formula  space group  case  theory  calculated Eg [eV]
monoclinic Sc5Co  C2/m  under biaxial strain of +1% in the (001) plane, other dimensions fixed  PBEsol  0.00
triclinic In3AlP2Bi2  P1  -  PBEsol  0.00
PtPd2Ni6  C2/m  -  HSE06  0.00
orthorhombic AuCuPdSn  Ama2  -  r²SCAN  0.00